r²SCAN gives intermetallic Ta3Mo2Cr in No. 65 an ωp of 4.11 eV, a square root of the mean-square Fermi velocity of 3.91 ×10⁵ m/s, a resistivity–mean free path product (ρλ) of 12.9 ×10⁻¹⁶ Ω m², a minimum plasma energy ħω_p of 3.52 eV, a max. plasma freq. of 4.96 eV and a ρλ product along the best axis of 9.11 ×10⁻¹⁶ Ω m².